[DFT (r2SCAN)] α-quartz silicon(IV) oxide (P3_221), interstitial Li atom, charge +1, C2 symmetry, local vibrational mode: the only one, mostly of atoms other than the defect's Li, in a phonon gap (remark: its lab check passed, but had no case like this): vibrational frequency in the harmonic approximation = 987 cm-1
[HSE06 at r2SCAN's lattice] HfO2 (Pca21), Ta on Hf's site next to interstitial H, charge -1, C1 symmetry, local vibrational mode: the highest of 3, mainly a stretch of Ta-H: vibrational frequency in the harmonic approximation = 1690 cm-1